{"formula": "AlGa2In2N5", "sg": "Imm2, #44", "xc": "PBEsol", "remark": "doubtful", "static dielectric constant": 11.9}
{"formula": "HfScSbO6", "sg": "P312, #149", "xc": "r2SCAN", "static dielectric constant": 18.9}